Computed values

With DFT (r2SCAN), we obtain for SnTiZn₂N₄ [Pmn2₁] a crystal density of 5.78 g/cm3, an energy relative to competing phases of 14 meV atom⁻¹ and a cohesive energy Ec of 4.32 eV per atom. Calculations on La₈SiTe₇ [Fm3̄m] with r2SCAN+rVV10 yield a crystal density of 6.30 g/cm3, an energy relative to competing phases of 2 meV atom⁻¹, a cohesive energy Ec of 5.27 eV per atom and a total density of states (TDOS) at EF of 0.55 per eV per atom. With r2SCAN+rVV10, we obtain for Cd₅HgLi₁₂S₁₂ [Cmm2] a crystal density of 3.54 g/cm3, an energy relative to competing phases of 40 meV atom⁻¹ and a cohesive energy Ec of 3.27 eV per atom. With DFT (r2SCAN), we obtain for Be₂TaC₂ [P3̄m1] a crystal density of 8.66 g/cm3, an energy relative to competing phases of 62 meV atom⁻¹, a cohesive energy Ec of 6.54 eV per atom and a total density of states (TDOS) at EF of 0.19 per eV per atom. Calculations on B₂AsP [Pca2₁] with r2SCAN+rVV10 yield a crystal density of 4.22 g/cm3, an energy relative to competing phases of 12 meV atom⁻¹ and a cohesive energy Ec of 5.10 eV per atom. With DFT (r2SCAN), we obtain for sodium calcium orthosilicate [P2₁3] a crystal density of 2.87 g/cm3 and a cohesive energy Ec of 5.14 eV per atom. Experimentally, Na2CaSiO4 (P213) has a density of 2.79 g/cm³ (isometric). Calculations on ordered Na₀.₅Li₀.₅Sr₂Co₈Al₆Si₂ [P4mm] with DFT (r2SCAN) yield a crystal density of 4.85 g/cm3, an energy relative to competing phases of 17 meV atom⁻¹, a cohesive energy Ec of 4.33 eV per atom and a total density of states (TDOS) at EF of 0.33 per eV per atom. Calculations on Li₃Cu(C₆H₄O₃N)₄·4H₂O [P1] with r2SCAN+D4 yield a crystal density of 1.69 g/cm3 and an energy relative to competing phases of 279 meV atom⁻¹. Calculations on Bi₃In₃Hf₁₂Cs [P3̄m1] with r2SCAN+rVV10 yield a crystal density of 11.43 g/cm3, an energy relative to competing phases of 4 meV atom⁻¹, a cohesive energy Ec of 5.34 eV per atom and a total density of states (TDOS) at EF of 0.67 per eV per atom. Calculations on Zr₂Y₅N₆F₂ [R3̄m] with r2SCAN+rVV10 yield a crystal density of 6.12 g/cm3, a cohesive energy Ec of 6.70 eV per atom and a total density of states (TDOS) at EF of 0.211 per eV per atom. With DFT (r2SCAN), we obtain for kagome Sn₂Fe₃ a crystal density of 8.19 g/cm3, an energy relative to competing phases of 70 meV atom⁻¹, a cohesive energy Ec of 4.03 eV per atom and a total density of states (TDOS) at EF of 0.53 per eV per atom. With DFT (r2SCAN), we obtain for Ti₉O₂N₈ [C2/m] a crystal density of 5.09 g/cm3, an energy relative to competing phases of 26 meV atom⁻¹, a cohesive energy Ec of 6.67 eV per atom and a total density of states (TDOS) at EF of 0.39 per eV per atom. With DFT (r2SCAN), we obtain for Hf5Ta2C6O2 [P-3m1] a crystal density of 12.04 g/cm3, an energy relative to competing phases of 82 meV atom⁻¹, a cohesive energy Ec of 8.08 eV per atom and a total density of states (TDOS) at EF of 0.16 per eV per atom. Calculations on Tl₂La₃ [P4/mbm] with DFT (r2SCAN) yield a crystal density of 8.04 g/cm3, an energy relative to competing phases of 34 meV atom⁻¹, a cohesive energy Ec of 3.65 eV per atom and a total density of states (TDOS) at EF of 1.00 per eV per atom. Calculations on RbB₄CN₃ [Cmcm] with DFT (r2SCAN) yield a crystal density of 2.36 g/cm3, an energy relative to competing phases of 1 meV atom⁻¹ and a cohesive energy Ec of 6.27 eV per atom. Calculations on AlMgSbSe [Pca2₁] with r2SCAN+rVV10 yield a crystal density of 3.78 g/cm3, an energy relative to competing phases of 73 meV atom⁻¹ and a cohesive energy Ec of 3.55 eV per atom. With r2SCAN+rVV10, we obtain for Sn₁₃Ca₆Te₂₀ [P4/mmm] a crystal density of 5.73 g/cm3, an energy relative to competing phases of 38 meV atom⁻¹, a cohesive energy Ec of 3.53 eV per atom and a total density of states (TDOS) at EF of 0.26 per eV per atom. Calculations on PtLu₂Ge₆ [Cmce] with DFT (r2SCAN) yield a crystal density of 9.44 g/cm3, an energy relative to competing phases of 21 meV atom⁻¹, a cohesive energy Ec of 4.75 eV per atom and a total density of states (TDOS) at EF of 0.17 per eV per atom. Calculations on Be₃PdRh₃ [I4mm] with DFT (r2SCAN) yield a crystal density of 9.38 g/cm3, an energy relative to competing phases of 34 meV atom⁻¹, a cohesive energy Ec of 5.08 eV per atom and a total density of states (TDOS) at EF of 0.61 per eV per atom. Calculations on Re2B3 [P63/mmc] with DFT (r2SCAN) yield a crystal density of 13.90 g/cm3, an energy relative to competing phases of 14 meV atom⁻¹, a cohesive energy Ec of 7.14 eV per atom and a total density of states (TDOS) at EF of 0.31 per eV per atom. With DFT (r2SCAN), we obtain for Al₄RhRa [Pmma] a crystal density of 5.36 g/cm3, an energy relative to competing phases of 33 meV atom⁻¹, a cohesive energy Ec of 4.06 eV per atom and a total density of states (TDOS) at EF of 0.35 per eV per atom. Calculations on GdAg4Ir3(SO4)8 [C2/m] with HSEsol yield a crystal density of 5.13 g/cm3 and an energy relative to competing phases of 18 meV atom⁻¹. Calculations on HgNa₂Te [Fm3̄m] with r2SCAN+rVV10 yield a crystal density of 5.83 g/cm3, an energy relative to competing phases of 64 meV atom⁻¹ and a cohesive energy Ec of 2.14 eV per atom. With DFT (r2SCAN), we obtain for kagome FeSn [P6/mmm] a crystal density of 7.89 g/cm3, an energy relative to competing phases of 69 meV atom⁻¹, a cohesive energy Ec of 3.89 eV per atom and a total density of states (TDOS) at EF of 0.45 per eV per atom. With DFT (r2SCAN), we obtain for Rb3GdMgHfO6 [C2] a crystal density of 6.31 g/cm3, an energy relative to competing phases of 81 meV atom⁻¹ and a cohesive energy Ec of 5.33 eV per atom. With DFT-PBEsol, we obtain for Al₄NiCs₂Si₂ [I4/mmm] a crystal density of 3.82 g/cm3, an energy relative to competing phases of 30 meV atom⁻¹ and a total density of states (TDOS) at EF of 0.20 per eV per atom. Calculations on TaNF₂ [Cmcm] with r2SCAN+rVV10 yield a crystal density of 7.36 g/cm3 and a cohesive energy Ec of 6.08 eV per atom. With DFT (r2SCAN), we obtain for TlTi₁₁Ge₁₁TaO₄₈ [Amm2] a crystal density of 5.61 g/cm3 and an energy relative to competing phases of 34 meV atom⁻¹. With DFT (r2SCAN), we obtain for Al₁₃Gd₉Ca₃Si₇O₄₄N₄ [C2] a crystal density of 5.42 g/cm3 and an energy relative to competing phases of 38 meV atom⁻¹. Calculations on IrCaSi [Pnma] with DFT (r2SCAN) yield a crystal density of 8.10 g/cm3, an energy relative to competing phases of 61 meV atom⁻¹, a cohesive energy Ec of 5.47 eV per atom and a total density of states (TDOS) at EF of 0.42 per eV per atom. Calculations on Ba₇Cl₂F₁₂ [P6̄] with DFT (r2SCAN) yield a crystal density of 5.13 g/cm3, an energy relative to competing phases of 2 meV atom⁻¹ and a cohesive energy Ec of 5.33 eV per atom. Calculations on Ti3Al7Ge2 [C2/m] with DFT (r2SCAN) yield a crystal density of 4.26 g/cm3, an energy relative to competing phases of 7 meV atom⁻¹, a cohesive energy Ec of 4.32 eV per atom and a total density of states (TDOS) at EF of 0.26 per eV per atom.